Tl2AsBi (I-42d), +2.4% biaxial strain in the (110) plane, other dimensions held by r2SCAN (remark: doubtful) => elastic strain energy 10.20 meV/atom
orthorhombic Ag3 B1 Ga2 O12 Zn6 (I222, No. 23), +1.5% biaxial strain in the (010) plane by PBEsol => elastic strain energy 1.728 meV/atom, mean biaxial stress (tension positive) 1.551 GPa
chalcopyrite zinc germanium arsenide (I-42d, No. 122), +0.8% uniaxial strain along [100] by PBEsol => elastic strain energy 0.313 meV/atom, uniaxial stress (+ tensile, − compressive) 0.585 GPa
tetragonal Al3 Ga1 La2 Pd4 (P-4m2, No. 115), -3.6% uniaxial strain along [001], other dimensions held by MS-PBEl (remark: doubtful) => elastic strain energy 11.36 meV/atom